Simulation summary

Li4BaBi2Te (space group P4/mmm) by r2SCAN+rVV10 -> net magnetization 0.00 Bohr magnetons per atom
NaOsAlH6 (space group R3) by r2SCAN meta-GGA -> net magnetization 0.00 Bohr magnetons per atom
LiBaBiTe (space group P4/nmm) by r2SCAN+rVV10 -> net magnetization 0.00 Bohr magnetons per atom
LuPd2Si2 (space group I4/mmm) by r2SCAN meta-GGA -> net magnetization 0.00 Bohr magnetons per atom
AgGaSe2 (space group P-4m2) by HSE06 hybrid DFT -> net magnetization 0.00 Bohr magnetons per atom
B3N3H2 (space group Pm) by HSE06+D3 -> net magnetization 0.00 Bohr magnetons per atom
Tl3TaO4 (space group P63) by r2SCAN+rVV10 -> net magnetization 0.00 Bohr magnetons per atom
K2NaBP2 (space group R-3m) by r2SCAN+rVV10 -> net magnetization 0.00 Bohr magnetons per atom